{"compound": "C12H24N2Te2", "space_group": "P-1", "method": "r2SCAN+D3(BJ)", "formation enthalpy [eV atom⁻¹]": -0.12}
{"compound": "WOBr4", "space_group": "I4", "system": "-2.25% biaxial strain in the (001) plane, other dimensions held", "method": "r2SCAN+rVV10", "conduction-band effective mass [m_e]": 0.91}
{"compound": "MgPb4S3Se2", "space_group": "R3m", "method": "MACE-MPA-0 (machine-learned potential)", "formation enthalpy [eV atom⁻¹]": -0.57}
{"compound": "SbAlF6", "space_group": "R-3", "method": "r2SCAN meta-GGA", "remark": "doubtful", "conduction-band effective mass [m_e]": 0.97}
{"compound": "PuNi5", "space_group": "P6/mmm", "method": "r2SCAN+SOC", "remark": "doubtful: the run may have ended in a false, metastable or unconverged electronic or spin state", "magnetic moment [μB per atom]": 0.99}
{"compound": "TaCoTe5", "space_group": "Cmcm", "method": "DFT-LDA", "DOS within ~0.4 eV of E_F [states/eV per atom]": 0.646}
{"compound": "RuCu5Al", "space_group": "R3m", "method": "HSE06 hybrid DFT", "DOS within ~0.2 eV of E_F [states/eV per atom]": 0.449}
{"compound": "Sc4GaC2Bi", "space_group": "P-6m2", "method": "DFT (PBEsol)", "remark": "without LO-TO splitting", "highest-frequency Γ mode without LO–TO splitting [cm^-1]": 546}
{"compound": "CaMgHg2Al2", "space_group": "P-3m1", "method": "r2SCAN meta-GGA", "V/N [Å³/atom]": 21.8}
{"compound": "Pb3Sc4O9", "space_group": "R3", "method": "DFT (PBEsol)", "directional harmonic mean hole mass ⟨1/m_h*⟩⁻¹ [m_e]": 1.240}
{"compound": "Ni3Au2Ga", "space_group": "Cmmm", "method": "PET-OMat-S (machine-learned potential)", "compression modulus [GPa]": 160}
{"compound": "SnSb3", "space_group": "R-3m", "method": "WC", "remark": "doubtful: it includes the strain energy of another functional's geometry", "formation enthalpy [eV atom⁻¹]": 0.00}
{"compound": "Hf2Mo", "space_group": "C2/m", "method": "r2SCAN meta-GGA", "formation enthalpy [eV atom⁻¹]": -0.05}
{"compound": "cubic zinc dioxide", "system": "uniaxial [110] strain of +2%", "method": "DD-PBE0", "photon energy at which the absorption coefficient reaches 10 μm⁻¹ [eV]": 5.294, "reflectivity R(λ = 589 nm) [%]": 8.405, "RI at 589 nm": 1.817, "optical constant k at λ = 589 nm": 0.000, "RI at 193 nm": 1.996, "optical constant k at λ = 193 nm": 0.273}
{"compound": "Ti4NiAg", "space_group": "P4/mmm", "system": "-1% biaxial strain in the (110) plane", "method": "r2SCAN meta-GGA", "V/N [Å³/atom]": 15.7}
{"compound": "HfCuIn", "space_group": "P-62m", "system": "(0001) in-plane biaxial strain of +1.5%", "method": "r2SCAN meta-GGA", "V/N [Å³/atom]": 18.2}